We ran DFT-r2SCAN on a (100) slab of orthorhombic Li2GeO3 (Cmc21) (slab thickness = 14.5 Å) and found that its electron affinity is 1.97 eV. When a (10-10) slab of wurtzite GaAs (P63mc) (slab thickness = 6.9 Å) is calculated with PBE+D3(BJ), the electron affinity is 3.86 eV. Experimentally, GaAs (cubic, F-43m) has an electron affinity of 4.07 eV. When a (001) slab of monoclinic ZrTiO4 (P2/c) (slab thickness = 5.1 Å) is calculated with DFT-HSE06, the electron affinity is 2.75 eV. We ran PBE+D3(BJ) on a sheet of 3R-MoSSe (R3m) (number of layers: 2) (remark: doubtful) and found that its electron affinity is 4.84 eV.